First-principles data

compound	space group	case	functional	result	experimental value
Kr	Im-3m	-	GW (G₀W₀@LDA)	calculated E$_g$ 11.32 eV	Kr (solid, Fm-3m): band gap = 11.62 eV (4.2 K, exciton absorption series limit)
Y5N	R-3m	-2.25% uniaxial strain along [1-100]	DFT-LDA	D(E) averaged from about 0.2 eV below to about 0.2 eV above E$_F$ 1.071 states/eV per atom	-
In2GaScN4	Amm2	-	r2SCAN-L	average volume per atom 14.3 Å³/atom	-
Pt3Mg	I4/mmm	-	MACE-MPA-0 (machine-learned potential)	lowest optical phonon frequency at Γ (imaginary shown as negative) 76.38 cm-1	-